crystal & space group & case & method & remark & result \\
\hline
(11$\bar{2}$0) VNbC$_2$ surface & P$\bar{6}$m2 & 8.8 Å thick & DFT (PBEsol) & - & computed bandgap energy 0.00 eV \\
ordered Sn$_{0.5}$Ge$_{0.5}$ & P6$_3$mc & Sb$_{\mathrm{Ge}}$ defect, site fraction 1/18 & DFT (PBE) & doubtful & electronic density of states near the Fermi level (within about 0.4 eV) 0.146 states/eV per atom \\